At the TASK level, KHf2N3 (space group P-3m1) shows a harmonic average of the effective mass of holes over crystal directions of 0.483 m0. According to r²SCAN, LaTiBiO6 (space group P312) (remark: doubtful) has a harmonic average of the effective mass of holes over crystal directions of 4.426 m0. At the r2SCAN+SOC level, Zn3Mg3Se5Te (space group P3m1) shows a harmonic average of the effective mass of holes over crystal directions of 0.450 m0. According to r²SCAN, BaSrAuAs (space group F-43m) has a harmonic average of the effective mass of holes over crystal directions of 0.243 m0. At the r2SCAN+D3(BJ) level, Hf2S4Br3Cl (space group P1) shows a harmonic average of the effective mass of holes over crystal directions of 1.923 m0, a highest Gamma-point phonon wavenumber of the calculated cell of 553.9 cm^-1 and an energy of mixing ΔE_mix (reference states: HfS2Br2 and HfS2Cl2, both in space group P-1) of 2.334 meV atom⁻¹. At the mBJ level, OsRuFe2P8 (space group C2/m) (remark: doubtful) shows a harmonic average of the effective mass of holes over crystal directions of 0.401 m0. At the r²SCAN level, MgNa2SnS4 (space group I-4) shows a harmonic average of the effective mass of holes over crystal directions of 0.816 m0 and a highest Gamma-point phonon wavenumber of the calculated cell of 364.0 cm^-1. According to r2SCAN+D4, K2TlAsI6 (space group R3) has a harmonic average of the effective mass of holes over crystal directions of 0.239 m0. According to PBEsol, NaCa2AlS4 (space group I-42m) has a harmonic average of the effective mass of holes over crystal directions of 1.722 m0. At the SCAN level, HgInAlTe4 (space group I-4) shows a harmonic average of the effective mass of holes over crystal directions of 0.208 m0. At the r²SCAN level, Sr3VO4 (space group P2/c) (remark: doubtful) shows a harmonic average of the effective mass of holes over crystal directions of 5.229 m0. At the AM05 level, ordered Hg0.2Zn0.8S (space group I-4m2) shows a harmonic average of the effective mass of holes over crystal directions of 0.346 m0. According to r²SCAN, Sr2B2S5 (space group P1) has a harmonic average of the effective mass of holes over crystal directions of 1.048 m0. At the r²SCAN level, AcLaTl2S4 (space group P2/m) shows a harmonic average of the effective mass of holes over crystal directions of 0.425 m0 and a highest Gamma-point phonon wavenumber of the calculated cell of 250.3 cm^-1. According to MGGAC, CaMg3Se4 (space group Pm-3m) has a harmonic average of the effective mass of holes over crystal directions of 0.459 m0. According to N12, GaAl2N2As (space group P21) (remark: doubtful) has a harmonic average of the effective mass of holes over crystal directions of 0.914 m0. At the PBEsol level, ScGa5N6 (space group P3m1) shows a harmonic average of the effective mass of holes over crystal directions of 0.555 m0, an arithmetic mean of the Voigt and Reuss shear moduli of 78.96 GPa, a VRH-averaged elastic modulus E of 206.3 GPa, an elastic stiffness coefficient c11 of 311.9 GPa and an elastic stiffness coefficient c12 of 119.5 GPa. At the r²SCAN level, CsGaTe2 (space group P42/m) shows a harmonic average of the effective mass of holes over crystal directions of 1.653 m0, an arithmetic mean of the Voigt and Reuss shear moduli of 2.94 GPa, a VRH-averaged elastic modulus E of 7.65 GPa, a relative energy vs. the C2/c polymorph of 44.54 meV atom⁻¹ and a polycrystalline Poisson's ratio ν (Hill average) of 0.299. According to r²SCAN, Ga6P3Sb2As (space group Cm) has a harmonic average of the effective mass of holes over crystal directions of 0.178 m0 and an energy of mixing ΔE_mix (reference states: Ga2PAs and Ga2PSb, both in space group Cm) of 3.595 meV atom⁻¹. At the HSE06 level, K2Tl3InI6 (space group C2) (remark: doubtful) shows a harmonic average of the effective mass of holes over crystal directions of 0.731 m0. According to HLE17, Ba2MgAl2As4 (space group C2/m) has a harmonic average of the effective mass of holes over crystal directions of 0.603 m0. At the r2SCAN+rVV10 level, NiSnSeS2 (space group C2/m) shows a harmonic average of the effective mass of holes over crystal directions of 1.166 m0. According to PBEsol, Mg5Se2Te3 (space group R3m) has a harmonic average of the effective mass of holes over crystal directions of 0.505 m0. According to rev-vdW-DF2, ordered Sr0.75Ba0.25S (space group Pm-3m) has a harmonic average of the effective mass of holes over crystal directions of 0.512 m0, an arithmetic mean of the Voigt and Reuss shear moduli of 32.50 GPa, a VRH-averaged elastic modulus E of 79.86 GPa, an elastic stiffness coefficient c11 of 114.5 GPa and an elastic stiffness coefficient c12 of 16.26 GPa.